{"formula": "TiCr3Te8 (titanium chromium telluride)", "sg": "#166", "case": "atomically thin sheet, thickness of 2 layers", "xc": "DFT-LDA", "magnetic moment per atom [μ_B/atom]": 0.61}
{"formula": "intermetallic CaLaInSn", "sg": "#216", "case": "neutral Ca_{Sn} center, pure-element reservoirs, 32-atom supercell", "xc": "r2SCAN meta-GGA", "remark": "doubtful", "E_form [eV]": 0.66}
{"formula": "Sr2Ir4InGe3 (strontium iridium indium germanide)", "sg": "#115", "case": "neutral V_{Ir} center (site 2 of 3), 30 atoms/cell", "xc": "r2SCAN meta-GGA", "DOS near EF (about ±0.4 eV) [states/eV per atom]": 0.439}
{"formula": "Sc3PdAl3Si2 (scandium palladium aluminum silicide)", "sg": "#157", "case": "Sn_{Si} center, 1/6 substitution", "xc": "r2SCAN-L", "substitutional energy [eV]": 0.86}
{"formula": "TaMnFe2Co4As4", "sg": "#6", "xc": "rMS-RPBEl", "magnetic moment per atom [μ_B/atom]": 0.93}
{"formula": "alpha-sodium monouranate", "case": "N_{O} center (5-fold site), x_N = 6.25%", "xc": "HSE06 hybrid DFT", "computed occupied-unoccupied gap [eV]": 1.916, "net spin magnetisation per cell [μ_B]": 1, "largest on-site spin moment [μ_B]": 0.513}
{"formula": "TiMoAl2", "sg": "Imm2", "case": "(010) surface, 8.4 Å film", "xc": "HSE03", "remark": "doubtful: it includes the strain energy of another functional's geometry", "E_surf [J/m²]": 1.97}
{"formula": "intermetallic Ta8Pd", "sg": "#139", "case": "(100) surface plane, 14.4 Å thin film", "xc": "DFT-LDA", "remark": "doubtful: it includes the strain energy of another functional's geometry", "E_surf [J/m²]": 3.75}
{"formula": "Rb2Cd2OSe2", "sg": "#12", "case": "(010) surface plane, 10.6 Å thin film", "xc": "MS0", "remark": "doubtful: it includes the strain energy of another functional's geometry", "E_surf [J/m²]": 0.41}
{"formula": "half-Heusler HfRhAs", "case": "(110) surface plane, 10.6 Å thin film", "xc": "HSE06 hybrid DFT", "E_vac − E_VBM [eV]": 3.89}
{"formula": "ordered Ga0.875Al0.125P", "sg": "#6", "case": "neutral V_{Ga} center (site 3 of 5), 32 atoms/cell", "xc": "PBEsol+D3(BJ)", "remark": "doubtful: the moment doesn't fit the electron count, so bands are partly filled on this k-mesh", "net spin magnetisation per cell [μ_B]": 1.581, "largest on-site spin moment [μ_B]": 0.178}
{"formula": "intermetallic MnIrCoAl", "sg": "#216", "xc": "HSE06 hybrid DFT", "DOS near EF (about ±0.2 eV) [states/eV per atom]": 0.443, "near-EF spin polarization [%]": -42.69, "largest on-site spin moment [μ_B]": 3.747}
{"formula": "Mn5Si3-type pentatitanium trisilicide", "case": "Nb_{Ti} center (8-fold site), 1/30 substitution", "xc": "r2SCAN meta-GGA", "cell length a [Å]": 7.454, "length of lattice vector c [Å]": 5.116, "mean dopant–neighbour distance over the 8 closest atoms [Å]": 2.630, "relative change in volume per atom [%]": 0.355}
{"formula": "SeS2", "sg": "P1", "case": "In substituting for Se (site 1 of 2), 1 in 12", "xc": "HSE06+D3(BJ)", "computed maximum gap around the Fermi energy [eV]": 0.890, "computed occupied-unoccupied gap [eV]": 0.634, "largest on-site spin moment [μ_B]": 0.196}
{"formula": "K3LaF6 (potassium lanthanum fluoride)", "sg": "#12", "xc": "HISS+SOC", "electron band mass [m₀]": 0.62}
{"formula": "intermetallic Nb2Ru3Ni3Al4", "sg": "#1", "case": "neutral V_{Al} center (next to 5 Al, 1 Nb, 4 Ni and 4 Ru), pure-element reservoirs, 36-atom supercell", "xc": "r2SCAN meta-GGA", "E_form [eV]": 2.79}
{"formula": "intermetallic Ag8Cu", "case": "thin (100)-oriented layer, ~9 Å thick ({731} of the parent cubic lattice)", "xc": "DFT (PBEsol)", "DOS near EF (about ±0.2 eV) [states/eV per atom]": 0.271}
{"formula": "La6Rh2CoPt", "sg": "R3", "case": "Ag substituting for Rh (next to 1 Co and 6 La), 1 in 8", "xc": "optB88-vdW", "remark": "doubtful: it includes the strain energy of another functional's geometry", "substitutional energy [eV]": 1.43}
{"formula": "Hf3Zr2S6Te4", "sg": "Cm", "case": "sheet, 1 layer", "xc": "HSE06+D3(BJ)", "remark": "doubtful: it includes the strain energy of another functional's geometry", "formation energy per atom [eV per atom]": -1.33}
{"formula": "intermetallic ScTiNi2", "sg": "#123", "case": "(110) surface plane, 6.4 Å thin film", "xc": "DFT-LDA", "E_vac − EF [eV]": 3.73}
{"formula": "MnCo2Sn", "sg": "Fm-3m", "xc": "DFT (PBEsol)", "DOS near EF (about ±0.4 eV) [states/eV per atom]": 0.441, "largest on-site spin moment [μ_B]": 3.146, "lab value": "ordered moment = 4 μB (L2_1, for Mn)"}
{"formula": "Cd3Hg3S2Te4", "sg": "Pm", "case": "Sb substituting for Te (site 3 of 4), 1 in 8", "xc": "DFT (PBEsol)", "substitutional energy [eV]": 1.19}
{"formula": "AgGaSTe", "sg": "Cc", "case": "(010) surface, 8.4 Å film", "xc": "HISS", "CBM depth below vacuum [eV]": 3.62}
{"formula": "NaAlP2Se6", "case": "As substituting for P in a sheet, 7.14% As", "xc": "r2SCAN+rVV10", "CBM depth below vacuum [eV]": 4.06}
{"formula": "intermetallic MgCoZn11", "sg": "#2", "case": "neutral V_{Zn} center (next to 1 Co, 2 Mg and 9 Zn), pure-element reservoirs, 26-atom supercell", "xc": "MACE-MPA-0 (machine-learned potential)", "E_form [eV]": 0.43}
{"formula": "intermetallic MgAg2Cu", "sg": "#225", "xc": "HSE06 hybrid DFT", "computed bandgap [eV]": 0.00}
{"formula": "TaW2MoP4", "sg": "P3m1", "case": "B substituting for P (next to 3 Mo and 3 W), 1 in 16", "xc": "MS-B86bl", "DOS near EF (about ±0.4 eV) [states/eV per atom]": 0.393}
{"formula": "CsRu2P2 (cesium ruthenium phosphide)", "sg": "#139", "xc": "optB88-vdW", "DOS near EF (about ±0.4 eV) [states/eV per atom]": 0.492}
{"formula": "TaNbC (tantalum niobium carbide)", "sg": "#26", "xc": "r2SCAN meta-GGA", "bulk elastic modulus [GPa]": 256}
{"formula": "intermetallic TiNbRuAl5", "sg": "#123", "xc": "optB88-vdW", "DOS near EF (about ±0.4 eV) [states/eV per atom]": 0.666}
{"formula": "intermetallic Ti4Al3", "sg": "#65", "case": "neutral V_{Ti} center (15-fold site), Al-rich limit, 28-atom supercell", "xc": "PET-OMAD-S (machine-learned potential)", "E_form [eV]": 2.56}
{"formula": "B4As3P", "sg": "#215", "xc": "r2SCAN meta-GGA", "cell volume per atom [Å³ per atom]": 13.2}